Calculated properties

## formation of MoO(OH)(SH)Br₂ from MoO₂Br₂ and H₂S via gas-phase addition
CCSD(T)//ωB97X-D3(BJ) results
remark: not checked against measurements; its basis overbinds saddles with such heavy atoms, so the barrier is probably too low
activation enthalpy ΔH‡ at 298 K for the singlet pathway from isolated reactants: 93.3 kJ/mol

## gas-phase protolysis Ir(acac)3 + CH3OH → Ir(CH3O)(acac)2 + Hacac, Hacac: acetylacetone (enol), acac: acetylacetonate
ωB97M-V//ωB97X-D3(BJ) results
remark: this method missed its lab check on activation energies; the saddle lies below the separated products
activation enthalpy ΔH‡ at 298 K for the singlet pathway from isolated reactants: 83.5 kJ/mol

## homogeneous gas reaction in which BHBr₂ and SiH₄ swap ligands to yield BH₂Br and SiH₃Br
CCSD(T)//ωB97X-D3(BJ) results
remark: not checked against measurements; its basis overbinds saddles with such heavy atoms, so the barrier is probably too low
activation enthalpy ΔH‡ at 298 K for the singlet pathway from isolated reactants: 75.7 kJ/mol

## reaction of Ga(C₂H₅)(OH)₂ with H₂O to form Ga(OH)₃ and C₂H₆ in the gas phase
PW6B95-D3(BJ)//ωB97X-D3(BJ) results
remark: the same calculation in ωB97M-V missed its lab check on activation energies
activation enthalpy ΔH‡ at 298 K for the singlet pathway from isolated reactants: 71.3 kJ/mol

## reaction of Si(CH₃)(OCH₃)₃ with CH₃OH to form Si(OCH₃)₄ and CH₄ in the gas phase
ωB97M-V//ωB97X-D3(BJ) results
remark: this method missed its lab check on activation energies
activation enthalpy ΔH‡ at 298 K for the singlet pathway from isolated reactants: 157.6 kJ/mol

## reaction of Sn(CH₃)₂Cl₂ with HCl to form Sn(CH₃)Cl₃ and CH₄ in the gas phase
CCSD(T)//ωB97X-D3(BJ) results
remark: the same calculation in ωB97M-V missed its lab check on activation energies; its basis overbinds saddles with such heavy atoms, so the barrier is probably too low
activation enthalpy ΔH‡ at 298 K for the singlet pathway from isolated reactants: 122.3 kJ/mol

## reaction of SiH₃N(CH₃)₂ with CH₃CH₂OH to form SiH₃OCH₂CH₃ and HN(CH₃)₂ in the gas phase
r²SCAN-D4//ωB97X-D3(BJ) results
remark: the same calculation in ωB97M-V missed its lab check on activation energies
activation enthalpy ΔH‡ at 298 K for the singlet pathway from isolated reactants: 39.1 kJ/mol

## gas-phase ligand exchange Cu(dmap)2 + AlCl3 → Cu(dmap)Cl + Al(dmap)Cl2, dmap: 1-dimethylamino-2-propoxide
ωB97M-V//ωB97X-D3(BJ) results
remark: not checked against measurements
ΔH‡(298 K) relative to separated reactants on the doublet surface: -119.0 kJ/mol